Calculated properties

r²SCAN+rVV10 predicts that one He atom in amorphous Si30B8O72 (borosilicate glass, 4 B : 15 Si) (at one cell's bottleneck, in a ring of 6 Si, 2 B and 8 O atoms, centred 2.07 Å from the nearest atom of the undisturbed glass, closest contact He to O 2.26 Å) (remark: the glass is a bond-switching model) has a length of the activated jump of 4.7 Å, a largest net host-atom displacement for the hop across the barrier of 0.1 Å, a migration energy Em for that individual jump from its shallower side, computed with coarser settings of 0.18 eV and a migration energy Em for that individual jump from its deeper side, computed with coarser settings of 0.29 eV.
ωB97X-D3(BJ) predicts that an intermediate of the gas-phase ligand exchange WOF4 + In(CH3)3 → WO(CH3)F3 + In(CH3)2F (singlet, with both the old and the new bonds) has a d(In–F) for the bond formed by the reaction of 2.32 Å and a Mayer bond order of the In–F bond formed in the reaction of 0.15.
harmonic transition-state theory on optB88-vdW//rev-vdW-DF2 gives the reaction CH3OH* → CH2OH* + H* on Ir(111) precovered with 1.9 hfac per nm² (1.61 nm² cell, hfac: hexafluoroacetylacetonate) (remark: the same calculation in rev-vdW-DF2 missed its lab check on clean surfaces' barriers; any barrier to entering the layer is left out) a log10 of the reactive sticking probability at 300 °C, assuming no blocking by the layer of -4.4.
DFT-PBEsol predicts that HfC (hafnium carbide) (space group Fm-3m) (tensile axis ∥ [110], all other σij = 0) (remark: past the first instability in r2SCAN) has a true tensile stress σ at ε = 32.5% of 58.5 GPa and a true tensile stress σ at ε = 35% of 56.3 GPa.
ωB97X-D3(BJ) gives gaseous IrH2(CH3O)(CO)3 a permanent dipole moment of 2.37 D.
HSE06 on r²SCAN geometries gives Zn2SnO4 (P4122) with F on 6.25% of the O sites (3.1×10²¹ cm⁻³) (periodic array of neutral dopants, site beside 3 Zn and 1 Sn, at the undoped r2SCAN lattice, site symmetry 1, no spin-orbit coupling) (remark: not checked against measurements) a calculated undoped host band gap of 3.228 eV.
B3LYP-D4/C-PCM predicts that the first transition state in the aqueous cleavage of the Si-Si bond of Si(SiH3)2(OH)-SiH3 (a cluster model of silicon) by water (helped by NH3) (3 further explicit waters, etchant at 1 mol/L, direct path with no adduct; at this point: Si-O forms, Si-Si breaks and H transfer) has an interatomic distance r(Si-Si) for the bond to the departing group of 2.505 Å, a magnitude of the unstable-mode frequency of 468 cm⁻¹, an interatomic distance r(Si-O) for the developing bond of 1.926 Å and an attack angle relative to the bond to the leaving group of 177 deg.
r²SCAN-D4/SMD//B3LYP-D4 gives Al-N bond breaking by H2O in the water-solvated AlCl2(H2O)-NH2 cluster model of AlN (3 extra explicit H2O, pure water, hydrolysis reaction) (remark: this method missed its lab check; the change with temperature is unreliable; the metal has fewer neighbors than in many solids, so may react far more easily than its film; the metal may hold too few waters; ωB97M-V's barriers on metals are below measured ones) a log10 k (Eyring, per bond, k in s⁻¹, 80 °C, pure water) of 7.5 and a log10 k (Eyring, per bond, k in s⁻¹, 160 °C, pure water) of 7.2.
rev-vdW-DF2//r²SCAN+rVV10 predicts that the ligand transfer F* + GaCl3 → Cl* + GaFCl2, which hands Cl to a top Zr atom (originally bonded to 6 F) on β-ZrF4(-111) (1.80 nm² cell) (remark: r2SCAN+rVV10 missed its lab check on barriers; a higher saddle may lie on the way; a lower path may exist; the barrier may be largely the molecule's release from another site) has a forward activation barrier starting from the adsorbed reactant of 0.65 eV, an ETS − E_separated reactants of -0.14 eV, a reverse barrier from the adsorbed products of 0.11 eV and an effective barrier including desorption, defined as the largest rise from any state to a later state of 1.42 eV.
optB88-vdW//rev-vdW-DF2 predicts that Rh(acac)(CO)2 adsorbed on Rh(111) precovered with 15.9 Zn per nm² (1.57 nm² cell, acac: acetylacetonate) (remark: the same calculation in rev-vdW-DF2 missed its lab check on clean surfaces; it binds differently on the clean surface) has an adsorption energy difference from the bare surface (positive if weaker) of 2.20 eV.
DFT (r2SCAN) gives an O atom (bonded to 1 Ga and 2 Zn; 3.22 Å from the defect) at an O vacancy (charge 0; the missing O was bonded to 1 Ga and 3 Zn; nearest metals Ga at 1.6 Å, Zn at 1.6 Å, Zn at 2.1 Å, Zn at 2.4 Å and Ga at 3.4 Å) in amorphous 1:3:6 indium-gallium-zinc oxide (remark: such values missed their lab check; a learned potential made the glass) a nuclear quadrupole coupling constant C_Q of ¹⁷O of 4.88 MHz and an EFG asymmetry parameter η of 0.29.
DFT (r2SCAN) gives AlN (wurtzite), In content 16.7% and La content 16.7% of cation sites (0 GPa, one Al32In8La8N48 quasirandom supercell, lowest of the unconstrained ferroelectric switching paths found, 48 formula units) (remark: not checked against measurements) a ferroelectric switching barrier of 39.1 meV per formula unit.
r²SCAN+rVV10 gives the reaction O-SiH2(NHtBu)* + NH2 → O-SiH(NHtBu)* + NH3 (hydrogen abstraction by a radical; following O-H* + SiH2(NHtBu)2 → O-SiH2(NHtBu)* + tBuNH2; the grafted Si is bonded to one O of the surface) on low-cristobalite SiO2(101) carrying 4.9 single (Q³) SiOH groups per 100 Å² (lateral cell size 1.63 nm²) a ΔE_ZPE for the forward barrier from the adsorbed state of -0.06 eV, a zero-point energy correction to the transition-state energy relative to the separated reactants of 0.02 eV and a zero-point vibrational energy (ZPVE) correction to the energy of reaction, from separated reactants to separated products of 0.15 eV.
optB88-vdW//rev-vdW-DF2 gives the reaction HF* + O* → OH* + F* on Al/Cu-terminated η2-CuAl(001) (axes b < c < a) (remark: not checked against measurements) a surface reaction energy ΔE, each adsorbate in its own cell of -1.69 eV.
PBEsol on HSE06 geometries gives the Cr-Sn pair (Cr_i–Sn_Si) in Si (silicon) (charge +1, spin 5/2, about C2v symmetry, nucleus: Si with 4 Si at 2.32 to 2.36 Å, 4.83 Å from the atom with the most spin, mean of 2 alike) an atomic spin population (Voronoi partitioning) of 0.025 electrons.
HSE06 ΔSCF on r²SCAN geometries predicts that a Ga atom (with a share of the trapped electrons; neighbours O at 1.88, 1.89 and 1.90 Å; nearest metal In at 2.67 Å; 1.61 Å from the defect) at an O vacancy (charge 0; the missing O was bonded to 1 In, 1 Ga and 2 Zn; nearest metals Ga at 1.6 Å, In at 1.6 Å, Zn at 2.7 Å, Zn at 2.9 Å and Ga at 3.1 Å) in amorphous 1:1:2 indium-gallium-zinc oxide (remark: not checked against measurements; a learned potential made the glass) has a ΔBE(Ga 2p) relative to the Ga mean in the defect-free film of -0.42 eV.
DLPNO-CCSD(T)/CBS//B3LYP-D4 plus ωB97M-V/SMD solvation gives F⁻ attack on a Si(OH)F2-OSiH3 cluster representing SiO2 with Si–O bond rupture in aqueous medium (4 extra explicit H2O, [etchant] = 1 M, associative pathway) (remark: this method missed its lab check) a relative Gibbs energy of intermediate 4 (adduct, 25 °C, separated reactants taken as zero) of 36.9 kJ/mol, a ΔG(TS5, Si-O breaking) at 25 °C relative to separated reactants of 34.9 kJ/mol and a G(product complex) − G(separated reactants) at 25 °C of -5.6 kJ/mol.
RPBE//rev-vdW-DF2 predicts that the reaction Ti(N(CH3)2)2Cl2* → Ti(CH3NCH2)(N(CH3)2)Cl2* + H* on Al-terminated Al3Ti(110) precovered with 2.9 N(CH3)2 per nm² (lateral cell area: 1.4 nm²) (remark: the layer rearranges into a higher form than its reference, and a lower one may exist; the program warned about an electronic state; the reactant is unbound in this method, so this means little) has a reaction barrier measured from the adsorbed reactant of 1.41 eV.
r²SCAN+rVV10 predicts that a C atom (bonded to N and 2 C; C-N 1.36 Å, C-C 1.40 to 1.41 Å) of intact adsorbed benzotriazole on bare TiO2 anatase (101) surface (coverage = 0.86/nm2) has a vertical distance above the highest heavy atom of the adsorbate-free surface of 3.3 Å.
RPBE//r²SCAN+rVV10 gives the reaction H(g) → H(surface) on 4H polytype SiC(11-20), adsorbed H coverage 11.2 nm⁻² on the initially clean surface (A = 1.07 nm² per surface cell) (remark: r2SCAN+rVV10 missed its lab check on metals) a mean reaction energy between zero coverage and this coverage of -3.39 eV.
RPBE//r²SCAN+rVV10 gives the reaction PCl3(g) → PCl2* + Cl* (dissociative adsorption) at two bonded surface atoms (bare Ge and bare Ge) on otherwise H-terminated Ge(110) (lateral cell area of 1.36 nm²) (remark: r2SCAN+rVV10 missed its lab check on barriers; a lower path may exist) a surface reaction barrier from the adsorbed reactant, E_act of 0.29 eV, an ETS − E(separated reactants) of 0.67 eV, a barrier for the reverse reaction of 1.64 eV and an overall kinetic barrier (largest cumulative energy climb between any state and a later one) of 0.67 eV.
DFT-PBEsol predicts that the fcc-Cu Σ5 (310)/[001] STGB (extension normal to the interface at 0 K, in-plane cell vectors frozen, 40-site bicrystal, minimum width 3.6 Å, interfaces 12 Å apart, 520 eV kinetic energy cutoff, strain relative to the solute-free bicrystal length, tensile stress positive) (remark: not fully relaxed) has a normal stress σ at a strain of 17.25% of 11.9 GPa and a normal stress σ at a strain of 18% of 12.3 GPa.
HSE06 on r²SCAN geometries predicts that an O atom (bonded to 1 In, 2 Ga and 1 Zn; 3.52 Å from the defect) at an O vacancy holding one H (charge +1; as H on metal; the missing O was bonded to 1 In, 1 Ga and 2 Zn; nearest metals Zn at 1.8 Å, Zn at 1.9 Å, In at 2.2 Å, Ga at 2.3 Å and Zn at 3.4 Å) in amorphous 2:1:3 indium-gallium-zinc oxide (remark: such values missed their lab check; a learned potential made the glass) has a nuclear quadrupole coupling constant C_Q of ¹⁷O of 2.38 MHz.
r²SCAN+rVV10 gives the 6-cation-layer unsupported (101) slab of anatase TiO2 (space group I41/amd) (2×1, bare, 2 Dy for Ti and 1 O vacancy per cell (39 Å²), dopants in the cation layer just beneath the outermost one) (remark: not checked against measurements) a solution energy (taking up bixbyite Dy2O3 and giving off rutile TiO2) of 0.816 eV per Dy and a dopant-induced shift in the vacuum-level step ΔE_vac (dopant side minus far side) of -0.44 eV.
DFT (r2SCAN) gives vacancy-assisted Be migration in NiAl (nickel monoaluminide) (space group Pm-3m) (on the Al sublattice, in a pair with one Al vacancy) (remark: in the lowest pair an atom of Ni has filled the Al vacancy and left its own site empty) a net atomic charge of Be from Bader analysis, lowest-energy state of 1.44 e, a magnetic moment of Be in the lowest-energy state of 0 μ_B, a relaxation volume Ω_rel of the lowest-energy state of -11.7 Å³, a shortest Be–Ni interatomic distance in the most stable configuration of 2.33 Å and a shortest Be–Al interatomic distance in the most stable configuration of 2.84 Å.
PBE0-D3(BJ)//ωB97X-D3(BJ) predicts that the reactant complex of the gas-phase ligand exchange Rh(EtCp)(cod) + AlH3 → RhH(cod) + AlH2(EtCp) (singlet; cod: 1,5-cyclooctadiene) (remark: not checked against measurements) has a ΔH_298 with respect to the isolated reactants of -54.8 kJ/mol.
hybrid DFT (HSE06) gives Hf on Mo's site beside an adatom of H in free-standing monolayer 2H-MoSe2 (remark: depends on the cell's size; the same atoms are lower as another defect; such values missed their lab check) a transition level ε(+/0) measured from the VBM of -0.15 eV, a transition level ε(+/0) measured down from the CBM of 2.12 eV and an ε(+1/0) − E_vac of -5.87 eV.
PBE0-D3(BJ)/SMD//B3LYP-D4 predicts that aqueous Hf-O scission with H3PO4 as the etching species (Hf(OH)3-OHf(OH)3 cluster for HfO2) (extra explicit H2O: 3, etchant: 1 mol/L, path: alternative to lowest found, mechanism: metal binds incoming group first) (remark: this method missed its lab check; the metal has fewer neighbors than in many solids, so may react far more easily than its film; the metal may hold too few waters; ωB97M-V's barriers on metals are below measured ones; forms with a further bridge, which can be much lower, were left out) has a largest free energy barrier at 25 °C measured from the reactants or any preceding minimum of 61.5 kJ/mol.
transition-state theory on r²SCAN+rVV10 gives a single Ti adatom at a close-packed step on the W(110) surface (remark: this method missed its lab check on barriers; the slab's magnetism may be an artefact) a terrace site-to-site jump frequency per path at 25 °C of 6400 s⁻¹, a terrace site-to-site jump frequency per path at 100 °C of 360000 s⁻¹, a terrace site-to-site jump frequency per path at 250 °C of 3.5e+07 s⁻¹ and a terrace site-to-site jump frequency per path at 400 °C of 4.5e+08 s⁻¹.
HSE06 on r²SCAN geometries gives a Zn atom (bonded to 4 O at 1.92 to 2.05 Å) in amorphous Ga-Zn oxide (Ga:Zn = 1:2) (defect-free, quenched sample 3) (remark: such values missed their lab check; a learned potential made the glass) a ⁶⁷Zn quadrupolar coupling constant C_Q of 24.5 MHz.
DFT (r2SCAN) gives Er on Be's site in wurtzite BeO (space group P63mc) a d_min(Er–O), q = +1 of 2.01 Å, an Er dopant offset from the lattice site at q = +1 of 0.05 Å, a d_min(Er–O), q = 0 of 2.04 Å, an Er dopant offset from the lattice site at q = 0 of 0.16 Å, a d_min(Er–O), q = -1 of 2.03 Å and an Er dopant offset from the lattice site at q = -1 of 0.31 Å.
RPBE//r²SCAN+rVV10 predicts that the removal of one surface atom as Mo(g) on initially bare Mo(100), after adsorbing 2.5 Br per nm² (0.79 nm² cell) (remark: not checked against measurements; an upper bound; r2SCAN+rVV10's magnetism here may be an artefact) has an E_removal (easiest site found, any ligands from the surface) of 6.01 eV.